Crystal & Space group & Case & Theory & Remark & Result \\
\hline
amorphous InGaZnO4 of low density (5.53 g/cm³) & - & O atom (bonded to 2 In and 1 Ga; 3.99 Å from the defect) at interstitial H (charge -1; as H on metal; nearest metals Ga at 1.5 Å, Ga at 2.5 Å, Ga at 2.6 Å, Zn at 3.2 Å and Ga at 3.4 Å) & LAK on r2SCAN geometries & such values missed their lab check; a learned potential made the glass; usually not the lowest form at this charge; includes a lasting rearrangement of the glass & ¹⁷O quadrupolar coupling constant C_Q 3.55 MHz \\
wurtzite Al0.75Sc0.25N with 16.7% La on the cation sublattice & - & stress-free, one quasi-random Al28Sc12La8N48 cell, single domain & r²SCAN & not checked against measurements & piezoelectric tensor component e33 1.93 C m⁻²; piezoelectric tensor component e31 -0.63 C m⁻²; piezoelectric tensor component e15 -0.53 C m⁻²; effective piezoelectric stress coefficient e31,f of a clamped film -1.64 C m⁻² \\
amorphous SiO2 with a surface OH density of 4.1 nm⁻² & - & C atom (in a molecule with no bond to the surface; bonded to 3 H and C; one of 2 alike) of intact adsorbed acetylacetone (enol), coverage 0.69 per nm² & r2SCAN ΔSCF on r2SCAN+rVV10 geometries & its lab check passed, but had no case like this; one small patch, and a learned potential made the glass; the surface is metastable, as it has a lower form & C 1s binding energy (referenced to the vacuum level of the adsorbate-free surface, calibrated to one measured line) 290.63 eV \\
surface reaction PF(ads) → F(ads) + P(ads) on Ru(0001) & - & - & harmonic transition-state theory on RPBE//rev-vdW-DF2 & - & decadic logarithm of the forward rate coefficient in s⁻¹ at 200 °C 2.9; decadic logarithm of the forward rate coefficient in s⁻¹ at 300 °C 4.7; decadic logarithm of the forward rate coefficient in s⁻¹ at 400 °C 5.9; log₁₀(k_−1/s⁻¹), reverse step, per site with θ = 1 for each reacting adsorbate, T = 300 °C 6.3 \\
Si & Fd-3m & In_Si at the perfect screw dislocation, Burgers vector 1/2⟨110⟩, line along ⟨110⟩, core structure: glide set, reconstructed with a double period, one defect per 15.4 Å of line & HSE06 on r2SCAN geometries & the same calculation in r2SCAN missed its lab check & defect–dislocation interaction energy at defect charge q = -1, with attraction counted as positive 0.54 eV; defect–dislocation interaction energy at defect charge q = 0, with attraction counted as positive 0.81 eV \\
Al & Fm-3m & cleavage fracture on a (111) plane decorated with La_Al substitutional defects, 3.63 La per nm² or 1 per 4 primitive cells of the plane, neutral cell, cut between atomic planes 2.30 Å apart, with La in the crystal before cleaving & r²SCAN & the guests by themselves already part the crystal & Bader charge on La 1.00 e; minimum La-Al distance 3.092 Å; out-of-plane expansion at the sheet 1.62 Å \\
baddeleyite-type HfO2 & - & defect pair of an interstitial hydrogen atom and magnesium substituting for hafnium, charge 0, spin 1/2, about C1 symmetry, nucleus: O with 2 Hf at 2.06 to 2.10 Å and 1 O at 2.34 Å, with the most spin & HSE06 & this charge is never the stable one & smallest-magnitude principal value of the ¹⁷O hyperfine tensor 62.1 MHz; intermediate-magnitude principal value of the ¹⁷O hyperfine tensor 64.0 MHz; ¹⁷O HFC principal value Aii (greatest in magnitude) -263 MHz; core contribution to the ¹⁷O Fermi contact term 93.1 MHz \\
clean NiSi(010) slab (Miller indices referred to the Pnma cell with b shortest) & - & C atom (bonded to 3 H and C; one of 2 alike) of intact adsorbed iPrOH, coverage 0.89 per nm² & RPBE ΔSCF on r2SCAN+rVV10 geometries & not checked against measurements; the thin slab distorts; the surface is metastable, as it has a lower form; the hole is probably overscreened in this small cell & core-level C 1s binding-energy shift (relative to C bonded to 3 H and C in gaseous iPrOH, after adding the adsorbate-free surface's work function) -0.45 eV \\
4H-SiC & - & interstitial molybdenum atom, net spin 1 μB at charge +1 and 0 μB at charge 0 & DD-r2SCAN + one-dimensional multiphonon theory with HSE06 coupling & other routes probably dominate; depends on where the coupling is taken; such values missed their lab check badly, and real capture can be far faster & electron capture cross-section σn at 300 K via direct multiphonon emission, defect charge q = +1 before capture 2e-21 cm² \\
interstitial O in a stack of amorphous SiO2 between TaN(001) electrodes with 4.0 more O per nm² & - & 8.3 Å from the electrode's outer plane at interface 1, in the amorphous SiO2, 8.0×10¹³ per cm² & r²SCAN & one site in one model; the defect moves or rebonds away from this site & charge state at the electrode Fermi level -2 e; number of electrons the electrode gains from the defect, from Bader analysis -0.69; Q_Bader(O) -1.67 e; shortest bond distance from the O atom, to a neighboring Si 1.62 Å \\
free-standing (101) slab of nonpolar orthorhombic (Pbcn) ZrO2 with 7 cation layers & - & indexed on a 5.0 × 5.6 × 5.2 Å cell, bare & one-shot HSE06 on r2SCAN+rVV10 orbitals and geometries & not checked against measurements; the Pbcn crystal isn't quite a minimum & surface energy (mean of both faces) 1.47 J/m²; total energy relative to the bulk m-phase (P21/c) 639.9 meV per cation \\
monoclinic Ga2O3 & - & defect pair of fluorine substituting for oxygen and carbon substituting for oxygen, in its lowest form at each charge & DD-r2SCAN & not checked against measurements & relaxation volume in charge state +1 with the Fermi level at the valence band maximum 7.3 Å3; charge-state +1 relaxation volume, Fermi level pinned to the conduction band edge 14.5 Å3; dE_f/dε_∥ ((001) biaxial strain, tension positive, charge state +1, EF = E_VBM) -282 meV/%; slope of defect formation energy vs. tensile strain, uniaxial stress along [100], charge +1, Fermi level at the valence band edge -97 meV/% \\
zinc-blende GeSi & F-43m & Se on Ge's site, ordered model, charge +2, no free-carrier scattering, 1e20 defects/cm³ & PBEsol (partly with r2SCAN force constants) + T-matrix and Boltzmann transport & the same calculation in r2SCAN missed its lab check on dopants that give free carriers; from a small supercell, whose images affect the defect strongly; the real, disordered material conducts heat much less well & lattice thermal conductivity reduction at 300 K 22 %; defect contribution to the thermal resistivity at 300 K 2.7 m K/kW \\
C2H5 + O → CH3CH + OH reaction with all species adsorbed on Co(0001) & - & - & harmonic transition-state theory on r2SCAN+rVV10//rev-vdW-DF2 & the same calculation in rev-vdW-DF2 missed its lab check on barriers & 200 °C forward rate constant per site at unit coverages, log10(k/s⁻¹) 1.2; 300 °C forward rate constant per site at unit coverages, log10(k/s⁻¹) 3.3; 400 °C forward rate constant per site at unit coverages, log10(k/s⁻¹) 4.9; log₁₀(k_−1/s⁻¹), reverse step, per site with θ = 1 for each reacting adsorbate, T = 300 °C 4.9 \\
the reaction Ti(N(CH3)2)3Cp(g) + Si2Cl6(g) + 4 H2(g) → TiSi2(s) + 3 CH3NCH2(g) + 5/2 C2H4(g) + 6 HCl(g) & - & - & rev-vdW-DF2 & this method missed its lab check, putting depositions too far uphill & electronic reaction energy ΔEr 8.51 eV; Gibbs reaction energy at 200 °C, all gases at 1 bar each 3.94 eV; Gibbs reaction energy at 300 °C, all gases at 1 bar each 3.04 eV; Gibbs reaction energy at 400 °C, all gases at 1 bar each 2.15 eV \\
bare Cu(111) & - & Cl atom (bonded to 3 Cu of the surface) of the adsorbed product of the step HfCl4 → HfCl3* + Cl*, coverage 1.14 per nm² & RPBE ΔSCF on r2SCAN+rVV10 geometries & its lab check passed, but had no case like this; the product may have lower forms & binding energy of the Cl 2p3/2 photoemission line (zero at the Fermi level, calibrated using one measured line) 198.37 eV \\
breakdown of SiCl2CH3 already adsorbed on molybdenum (110) into CH3* and SiCl2* & - & - & r2SCAN+rVV10//rev-vdW-DF2 & the same calculation in rev-vdW-DF2 missed its lab check; the barrier may be far too high, as the path may not begin at the reactant's lowest pose; further bonds break past the saddle & intrinsic activation energy of the surface step, from the adsorbed reactant 2.77 eV \\
D023 ZrAl3 & I4/mmm & r2SCAN structure & PBEsol + Boltzmann transport with a constant mean free path & the same calculation in r2SCAN missed its lab check; a component's sign depends on the scattering that is assumed & weak-field ordinary Hall coefficient at 295 K with the magnetic field along the a axis -2.23 ×10⁻¹⁰ m³/C; RH (ordinary, B → 0, B ∥ c, T = 295 K, negative if electron-like) 1.04 ×10⁻¹⁰ m³/C; direction-averaged initial slope dρ_H/dB of the ordinary Hall resistivity at 295 K (negative if electron-like) -1.14 ×10⁻¹⁰ m³/C \\
the gas-phase ion-pair formation e⁻ + SnCl2(PMe3) → SnCl(PMe3)⁺ + Cl⁻ + e⁻ & - & - & B2GP-PLYP-D3(BJ)//ωB97X-D3(BJ) & not checked against measurements & thermochemical reaction threshold ΔE(0 K) 6.36 eV \\
TiN(100) (clean surface) & - & reaction Ru(dmbd)(CO)3 → Ru(dmbd)(CO)2* + CO* (Ru(dmbd)(CO)3 = tricarbonyl(2,3-dimethylbutadiene)ruthenium) at a full inhibitor layer of pyridine (bound by pyridine → C5H4N* + ½ H2; 4.5 per nm²), less one molecule per cell,, 1.78 nm² cell, gas at 10 Pa & transition-state theory on r2SCAN+rVV10 & not checked against measurements; its electronic state is in doubt; the product can fall back, so it assumes a further step that takes 1 s; with estimated vibrations & log10 of the net turnover frequency in s⁻¹ at 150 °C, neglecting competing reactions -18.4; log10 of the net turnover frequency in s⁻¹ at 250 °C, neglecting competing reactions -18.0; log10 of the net turnover frequency in s⁻¹ at 350 °C, neglecting competing reactions -17.7 \\
rutile-structured TiO2 with Ti-site co-substitution of 2 La and 1 W per 8-f.u. supercell & - & lowest arrangement found, stress-free, space group P1, the ideal rutile cell's axes a ≤ b & PBEsol on r2SCAN+rVV10 geometries & not checked against measurements; the rutile cell is partly reconstructed & average Born effective charge of La along the a axis 4.51 e; average Born effective charge of La along the b axis 4.46 e; mean Born effective charge Z*cc of La 5.00 e; average Born effective charge of Ti along the a axis 4.90 e; average Born effective charge of Ti along the b axis 4.72 e; mean Born effective charge Z*cc of Ti 4.97 e \\
amorphous In-Ga-Zn-O (In:Ga:Zn = 3:1:1) & - & O atom (bonded to 1 In and 2 Ga at 1.88 to 2.05 Å), defect-free, quenched sample 1 & r²SCAN & such values missed their lab check; a learned potential made the glass & ¹⁷O quadrupolar coupling constant C_Q 3.32 MHz; asymmetry ηQ of the quadrupole coupling tensor 0.34 \\
the aqueous cleavage of the Ge-Ge bond of Ge(GeH3)(OH)2-GeH3 (a cluster model of germanium) by HF & - & 3 further explicit waters, etchant at 1 mol/L, associative path & PBE0-D3(BJ)/SMD//B3LYP-D4 & this method missed its lab check; the change with temperature is unreliable; ωB97M-V's barriers for Ge and SiGe are far above those from measured etch rates & log10 of the Eyring rate constant per bond (s⁻¹) at 80 °C and 1 M etchant -7.5 \\
reaction of [Ru(C2H3N3)(H2O)5]³⁺ with C2H3N3 in water to yield [Ru(C2H3N3)2(H2O)4]³⁺ and H2O & - & ligand, in any protonation state: 1,2,4-triazole & ωB97M-V/C-PCM//B3LYP-D4 with no outer waters & the same calculation in ωB97M-V/SMD missed its lab check & common logarithm of the equilibrium binding constant at 25 °C 12.3 \\